Computed values

Q: What does r2SCAN on HSE06 geometries give for the carbon–calcium complex (CO–CaGa) in beta-gallium(III) oxide (space group C2/m, monoclinic) (charge 0, spin 1/2, on the O site with 3 Ga at a mean 1.91 Å and the Ga site with 6 O at a mean 2.00 Å, about C1 symmetry, nucleus: C with 1 O at 1.42 Å, 2 Ga at 1.95 to 2.06 Å and 1 Ca at 2.58 Å, part of the defect and with the most spin) (remark: in a test radical the isotropic part was over 25% off the all-electron value)?
A: The isotropic ¹³C hyperfine coupling a is 163 MHz and the axial ¹³C hyperfine coupling b (A∥ = a + 2b) is 70.0 MHz.

Task: estimate the DD-PBE0 on HSE06 geometries result for the arsenic–fluorine complex (AsSi–FC) in 4H-silicon carbide (4H polytype, charge +1, spin 1/2, on the hexagonal site of Si and the quasi-cubic site of C, about C1 symmetry, nucleus: C with 4 Si at 1.87 to 1.89 Å, 4.62 Å from the atom with the most spin).
Answer: isotropic ¹³C hyperfine coupling a 22.7 MHz, axial ¹³C hyperfine coupling b (A∥ = a + 2b) 1.04 MHz and net spin on the atom (in its Voronoi cell) 0.013 electrons

Task: estimate the r2SCAN on HSE06 geometries result for silver at a substitutional site (AgC) in cubic carbon (space group Fd-3m, cubic) (charge 0, spin 3/2, about Td symmetry, nucleus: C with 4 C at 1.49 to 1.56 Å, 2.58 Å from the atom with the most spin, mean of 12 alike) (remark: in a test radical the isotropic part was over 25% off the all-electron value).
Answer: isotropic ¹³C hyperfine coupling a -5.24 MHz and axial ¹³C hyperfine coupling b (A∥ = a + 2b) 0.58 MHz

Q: What does DFT-HSE06 give for the carbon–calcium complex (CAl–CaAl) in alpha-aluminum oxide (space group R-3c, rhombohedral) (charge -1, spin 1/2, about C1 symmetry, nucleus: C with 3 O at 1.34 to 1.43 Å, part of the defect and with the most spin)?
A: The isotropic ¹³C hyperfine coupling a is 694 MHz, the axial ¹³C hyperfine coupling b (A∥ = a + 2b) is 75.1 MHz, the net spin on the atom (in its Voronoi cell) is 0.698 electrons, the net s spin on the atom (in its PAW sphere) is 0.101 electrons and the net p spin on the atom (in its PAW sphere) is 0.379 electrons.